crystal & case & method & remark & log10 of the upper limit to the rate constant in s⁻¹ at 300 °C in 100 Pa of N$_2$ \\
\hline
gas-phase reaction CH3CCN(CH3)CH3 → CH3CCNCH3 + CH3 & - & a collision-limit estimate on r2SCAN-D4//PBE0-D3(BJ) with Lindemann falloff & not checked against measurements & -1.4 \\
gas-phase reaction IrF5 → IrF4 + F & - & a collision-limit estimate on r2SCAN-D4//PBE0-D3(BJ) with Lindemann falloff & not checked against measurements & -2.6 \\
gas-phase reaction CH3NC(CH3)NCH2 → CH3CNCH3 + CH2N & - & a collision-limit estimate on CCSD(T)//PBE0-D3(BJ) with Lindemann falloff & not checked against measurements & -9.0 \\
gas-phase reaction Al(CH3CH(CH3)O)Cl2 → Al(CH3CHO)Cl2 + CH3 & - & a collision-limit estimate on r2SCAN-D4//PBE0-D3(BJ) with Lindemann falloff & not checked against measurements & -10.1 \\
gas-phase reaction NbOCl3 → NbOCl2 + Cl & - & a collision-limit estimate on ωB97M(2)//PBE0-D3(BJ) with Lindemann falloff & not checked against measurements & -22.9 \\
gas-phase reaction Al(EtCp)Cl2 → AlHCl2 + cyclo[C(CHCH3)CHCHCHCH] & - & transition-state theory on ωB97M-V//PBE0-D3(BJ) with Lindemann falloff & this method missed its lab check on main-group rates; a bond opens before this saddle, over an unknown barrier & -5.4 \\
gas-phase reaction ZrCl4 → ZrCl3 + Cl & - & a collision-limit estimate on PBE0-D3(BJ) with Lindemann falloff & not checked against measurements & -26.1 \\
gas-phase reaction RuF4 → RuF3 + F & - & a collision-limit estimate on r2SCAN-D4//PBE0-D3(BJ) with Lindemann falloff & not checked against measurements & -19.2 \\
gas-phase reaction Al(C2H5)2(hfac) → Al(C2H5)(hfac) + C2H5 & hfac: hexafluoroacetylacetonate & a collision-limit estimate on ωB97M-V//PBE0-D3(BJ) with Lindemann falloff & not checked against measurements & -1.4 \\
gas-phase reaction Al(CH3CH(CH2)CH3)F2 → AlF2 + CH3CH(CH2)CH3 & - & a collision-limit estimate on CCSD(T)//PBE0-D3(BJ) with Lindemann falloff & not checked against measurements & -11.1 \\
gas-phase reaction Al(Me-amd)(CH3)2 → Al(CH3)3 + CH3NCNCH3 & Me-amd: N,N'-dimethylacetamidinate & transition-state theory on CCSD(T)//PBE0-D3(BJ) with Lindemann falloff & the same calculation in ωB97M-V missed its lab check on main-group rates; the saddle lies below the separated products; a bond opens before this saddle, over an unknown barrier & -9.5 \\
the gas-phase reaction Rh(MeCp)(chd) → Rh(chd) + MeCp & chd: 1,3-cyclohexadiene & a collision-limit estimate on r2SCAN-D4//PBE0-D3(BJ) with Lindemann falloff & not checked against measurements; a structure keeps a stray imaginary mode & -18.4 \\
gas-phase reaction Ru(C2H5)Cp(CO)2 → Ru(C2H5)(CO)2 + Cp & - & a collision-limit estimate on ωB97M(2)//PBE0-D3(BJ) with Lindemann falloff & not checked against measurements; far from the other functionals & -17.2 \\
gas-phase reaction SiH3N(CH3)2 → SiH3NCH3 + CH3 & - & a collision-limit estimate on ωB97M-V//PBE0-D3(BJ) with Lindemann falloff & not checked against measurements & -13.0 \\
the gas-phase reaction Al(CH3CH(CH2)CH3)2(CH3) → Al(CH3CH(CH2)CH3)2 + CH3 & - & a collision-limit estimate on CCSD(T)//PBE0-D3(BJ) with Lindemann falloff & not checked against measurements & -13.5 \\
the gas-phase reaction cyclo[C(CH(CH3)2)CH2CH2C(CH3)CHCH] → cyclo[C(CH(CH3)2)CHCH2C(CH3)CHCH] + H & - & a collision-limit estimate on ωB97M-V//PBE0-D3(BJ) with Lindemann falloff & not checked against measurements & -12.0 \\
gas-phase reaction Al(EtCp)I2 → AlI2 + EtCp & - & a collision-limit estimate on r2SCAN-D4//PBE0-D3(BJ) with Lindemann falloff & not checked against measurements & -6.7 \\
gas-phase reaction MoI3 → MoI2 + I & - & a collision-limit estimate on ωB97M-V//PBE0-D3(BJ) with Lindemann falloff & not checked against measurements & -8.0 \\
the gas-phase reaction Sc(Me-amd)3 → Sc(Me-amd)2 + Me-amd & Me-amd: N,N'-dimethylacetamidinate & a collision-limit estimate on ωB97M(2)//PBE0-D3(BJ) with Lindemann falloff & not checked against measurements & -22.8 \\
the gas-phase reaction Al(CH2CHCH2)Cl2 → AlCl2 + CH2CHCH2 & - & a collision-limit estimate on ωB97M(2)//PBE0-D3(BJ) with Lindemann falloff & not checked against measurements & -7.2 \\
the gas-phase reaction Ni(Me-amd)2 → Ni(CH3NC(CH3)NCH2) + HMe-amd & HMe-amd: N,N'-dimethylacetamidine, Me-amd: N,N'-dimethylacetamidinate & transition-state theory on CCSD(T)//PBE0-D3(BJ) with Lindemann falloff & the same calculation in ωB97M-V missed its lab check on main-group rates; the saddle lies below the separated products; the program warned about an electronic state; a large T1 diagnostic; a ground state's spin is unsure; a bond opens before this saddle, over an unknown barrier & -5.6 \\
gas-phase reaction AlBrI2 → AlBrI + I & - & a collision-limit estimate on r2SCAN-D4//PBE0-D3(BJ) with Lindemann falloff & not checked against measurements & -15.1 \\
gas-phase reaction CH3CHCCCH2 → CH2CCCH + CH3 & - & a collision-limit estimate on ωB97M(2)//PBE0-D3(BJ) with Lindemann falloff & not checked against measurements & -13.5 \\
gas-phase reaction Al(CH3CH(CH2)CH3)2(MeCp) → Al(CH3CH(CH2)CH3)(MeCp)(CH3) + CH3CHCH2 & - & transition-state theory on CCSD(T)//PBE0-D3(BJ) with Lindemann falloff & the same calculation in ωB97M-V missed its lab check on main-group rates; a bond opens before this saddle, over an unknown barrier & -3.6 \\